Computed values

## hexagonal magnesium diboride, Mg-site Bi, 1-in-8 replacement
LAK results
remark: doubtful: it includes the strain energy of another functional's geometry
substitutional energy: 4.4 eV

## orthorhombic Ga2InBa5 [Fmmm], Ga-site Sn, 1-in-8 replacement
SevenNet-l3i5 (machine-learned potential) results
substitutional energy: -0.8 eV

## cubic elemental selenium [Pm-3m], substitutional I atom, 1-in-32 replacement
DFT (PBEsol) results
remark: doubtful
substitutional energy: 0.3 eV

## rhombohedral BiYMg2O6 [R3], Bi-site Sn, 1-in-4 replacement
DFT (PBEsol) results
substitutional energy: -0.6 eV

## rhombohedral NiCo3Fe [R3m], Fe-site Ru, 1-in-7 replacement
SevenNet-l3i5 (machine-learned potential) results
substitutional energy: 0.1 eV

## monoclinic TlGe3SbTe5 [Cm], Te-site Se (site 3 of 5), 1-in-15 replacement
DFT (PBEsol) results
substitutional energy: -0.1 eV

## Hf2Zr3CrN6 [P-3m1], V substituting for Hf, 1 in 6
DFT (PBEsol) results
remark: doubtful: two programs disagree under PBEsol
substitutional energy: 1.9 eV

## orthorhombic zinc telluride [Pmmn], Zn-site In (site 1 of 2), 1-in-12 replacement
HSE06 hybrid DFT results
remark: doubtful: it includes the strain energy of another functional's geometry
substitutional energy: 1.4 eV